Crystal	System	Functional	Remark	¹⁷O C_Q [MHz]
a-InGaZnO (In:Ga:Zn = 2:3:1)	O atom (bonded to 2 In and 1 Ga; 2.56 Å from the defect) at an O vacancy holding one H (charge +1; as H on metal; the missing O was bonded to 2 In, 1 Ga and 1 Zn; nearest metals Ga at 2.1 Å, In at 2.2 Å, Zn at 2.3 Å, In at 2.9 Å and Ga at 3.5 Å)	HSE06 on r2SCAN geometries	such values missed their lab check; a learned potential made the glass	-3.24
amorphous In-Ga-Zn oxide (In:Ga:Zn = 1:4:1)	O atom (bonded to 3 Ga at 1.84 to 1.89 Å), defect-free, quenched sample 6	LAK on r2SCAN geometries	such values missed their lab check; a learned potential made the glass	5.43